TASK on r2SCAN+rVV10 geometries run on ferroelectric orthorhombic (Pca2_1) Hf0.5Zr0.5O2(001) sandwiched between short-circuited Si-terminated CoSi2(001) electrodes, 8 cation planes thick, ordered alloy, fluorite-type CoSi2 strained to fit the film, abrupt single-domain model, polarization counted from cubic fluorite, with 1/2 O added for each outermost cation at its top interface, at the bottom electrode (remark: the same calculation in r2SCAN+rVV10 missed its lab check; the electrode is strained by up to 5.1%; includes any change in the interface's bonding) finished: n-type Schottky barrier for P away from the electrode relative to P toward it = -0.26 eV
r2SCAN+rVV10 run on a shorted capacitor of wurtzite Al0.67Sc0.33N (0001) between W(110) electrodes, 8 cation planes thick, ordered alloy with zigzag chains of the rarer cation, bcc W strained to fit the film, abrupt single-domain model, with 1/3 N removed for each outermost cation at its top interface, at the top electrode (remark: this method missed its lab check; includes any change in the interface's bonding) finished: n-type Schottky barrier for P away from the electrode relative to P toward it = -0.17 eV, effective screening length λ_eff = -0.007 angstrom